formula, symmetry, functional, computed Eg^dir [eV]
rhombohedral LiVWO6 (lithium vanadium tungsten oxide), R3, HSE06, 3.97